Calculated properties

aqueous [WF5(OH)]/[WF5(H2O)] couple, [WF5(OH)] + H⁺ + e⁻ ⇌ [WF5(H2O)]
functional: LC-ωPBE-D3(BJ)/SMD//B3LYP-D4 with no outer waters
remark: the same calculation in ωB97M-V/SMD missed its lab check; the method's mean absolute error on like measurements is 0.44 V
standard reduction potential vs. SHE: 0.23 V

aqueous [TiCl(OH)3(H2O)2]/[TiCl(OH)2(H2O)3] couple, [TiCl(OH)3(H2O)2] + H⁺ + e⁻ ⇌ [TiCl(OH)2(H2O)3]
functional: PBE0-D3(BJ)/SMD//B3LYP-D4 with 12 explicit outer waters
remark: the method's mean absolute error on like measurements is 0.19 V
standard reduction potential vs. SHE: -0.10 V

aqueous [WOF5(OH)]²⁻/³⁻ couple
functional: ωB97M-V/SMD//B3LYP-D4 with no outer waters and a literature proton hydration energy
remark: this method missed its lab check; the method's mean absolute error on like measurements is 0.49 V
standard reduction potential vs. SHE: -1.79 V

one-electron reduction of aqueous [VF5(OH)]⁻, with uptake of one H⁺, to [VF5(H2O)]⁻
functional: r²SCAN-D4/SMD//B3LYP-D4 with no outer waters
remark: the same calculation in ωB97M-V/SMD missed its lab check; the method's mean absolute error on like measurements is 0.26 V
standard reduction potential vs. SHE: 1.04 V

one-electron reduction of aqueous [WO2F3(H2O)]⁻, with uptake of one H⁺, to [WOF3(OH)(H2O)]⁻
functional: r²SCAN-D4/SMD//B3LYP-D4 with 12 explicit outer waters
remark: the method's mean absolute error on like measurements is 0.30 V
standard reduction potential vs. SHE: -0.71 V

aqueous half-reaction [Ru(NH3)5(H2O)2]⁴⁺ + e⁻ ⇌ [Ru(NH3)5(H2O)]³⁺ + H2O
functional: r²SCAN-D4/SMD//B3LYP-D4 with 12 explicit outer waters
remark: the method's mean absolute error on like measurements is 0.30 V
standard reduction potential vs. SHE: 1.59 V

one-electron, one-H⁺ reduction of the aqueous dianion [WO2Cl2(OH)2]²⁻ giving [WOCl2(OH)3]²⁻
functional: ωB97M-V/SMD//B3LYP-D4 with 12 explicit outer waters
remark: the method's mean absolute error on like measurements is 0.19 V
standard reduction potential vs. SHE: -0.37 V

electrode reaction [GeF(OH)5]²⁻ + 2H⁺ + 2e⁻ ⇄ [GeOF(OH)]²⁻ + 3H2O (aqueous)
functional: PBE0-D3(BJ)/SMD//B3LYP-D4 with no outer waters
remark: the same calculation in ωB97M-V/SMD missed its lab check; the method's mean absolute error on like measurements is 0.38 V
standard reduction potential vs. SHE: -0.36 V

reduction half-reaction of [TeO2F4]²⁻ in aqueous solution, [TeO2F4]²⁻ + 2 H⁺ + 2 e⁻ → [TeOF4]²⁻ + H2O
functional: DLPNO-CCSD(T)/CBS//B3LYP-D4 plus ωB97M-V/SMD solvation with no outer waters
remark: the same calculation in ωB97M-V/SMD missed its lab check; the method's mean absolute error on like measurements is 0.29 V
standard reduction potential vs. SHE: 1.05 V

aqueous half-reaction [SbF4(OH)2]⁻ + 2 H⁺ + 2 e⁻ ⇌ [SbF4(H2O)]⁻ + H2O
functional: r²SCAN-D4/SMD//B3LYP-D4 with no outer waters
remark: the same calculation in ωB97M-V/SMD missed its lab check; the method's mean absolute error on like measurements is 0.26 V
standard reduction potential vs. SHE: 0.35 V

aqueous redox couple [TiCl(OH)4]⁻/[TiCl(OH)3(H2O)2]⁻, written as [TiCl(OH)4]⁻ + H2O + H⁺ + e⁻ ⇌ [TiCl(OH)3(H2O)2]⁻
functional: LC-ωPBE-D3(BJ)/SMD//B3LYP-D4 with no outer waters
remark: the same calculation in ωB97M-V/SMD missed its lab check; the method's mean absolute error on like measurements is 0.44 V
standard reduction potential vs. SHE: -0.52 V

aqueous [WO2F(OH)(H2O)2]/[WOF(OH)2(H2O)2] couple, [WO2F(OH)(H2O)2] + H⁺ + e⁻ ⇌ [WOF(OH)2(H2O)2]
functional: LC-ωPBE-D3(BJ)/SMD//B3LYP-D4 with no outer waters
remark: the same calculation in ωB97M-V/SMD missed its lab check; the method's mean absolute error on like measurements is 0.44 V
standard reduction potential vs. SHE: -0.37 V